Computed values

Within r2SCAN+rVV10, atomic H adsorbed on θ-TaN(0001), with a full layer of NH in the places of the next N (1.12 adsorbates per nm²) (remark: not checked against measurements; an idealized termination) is found to have a binding energy to the surface (negative if bound) of -2.46 eV and an adsorption energy using one-half the total energy of free H₂ as the zero of -0.13 eV.
the aqueous cleavage of the Ge-F bond of [GeF5-F]²⁻ by water (3 further explicit waters, in pure water, dissociative path) was studied in PBE0-D3(BJ)/SMD//B3LYP-D4 (remark: this method missed its lab check; continuum solvation is poor at so high a charge), where its maximum Gibbs energy rise from the reactants or any minimum to a later transition state at 25 °C equals 87.6 kJ/mol and its log10(k_Eyring/s⁻¹) per bond at 25 °C in pure water equals -2.6.